DFT results

MoIrNi (P2₁/m, monoclinic), -0.5% biaxial strain in the (001) plane | HSE06 | volume 13 Å³/atom